Q: What does DFT (PBE) give for Ti₂Si₃C₅ in R3m?
A: The formation enthalpy is -0.19 eV/atom.

Task: estimate the PBE+D3(BJ) result for Ga₂AlN₃ in Cc (remark: doubtful: it includes the strain energy of another functional's geometry).
Answer: formation enthalpy -0.86 eV/atom